Calculated properties

| formula | symmetry | system | method | result |
|---|---|---|---|---|
| Co8Ga | I4/mmm, No. 139 | H_i center | r²SCAN | binding energy of one added H atom -0.33 eV; volume that one added H atom takes up 2.2 Å³; change of the cell's net moment with one H atom added -0.23 μB; net moment lost on adding one H atom 0.23 μB |
| Nb3B2 | P4/mbm | interstitial H | GGA-PBEsol | binding energy of one added H atom 0.08 eV; volume that one added H atom takes up 2.8 Å³; change of the cell's net moment with one H atom added 0.00 μB |